* GeSi3 (P-4m2), Sr on Ge's site, an ordered alloy: r2SCAN with HSE06 band edges (remark: this method missed its lab check on levels) no-phonon line energy for hole trapping by the defect in charge state -1 0.58 eV, structural relaxation energy after a defect of charge -1 captures a hole 0.10 eV, average vibrational quantum for hole capture by a center of charge -1 27 meV, S (Huang–Rhys, lower bound) for h⁺ capture at q = -1 3.6, classical hole capture barrier (q = -1) 0.59 eV, photoluminescence linewidth at 300 K for recombination of a valence-band hole with the defect in charge state -1 0.17 eV
* gaseous tetraethoxohafnium (Hf(OEt)4), Hf atom (bonded to 4 O), molecule in isolation: r2SCAN on r2SCAN+rVV10 geometries Hf Bader charge (ground state) 2.56 e, final-state Bader charge of Hf, including the core-hole charge 2.70 e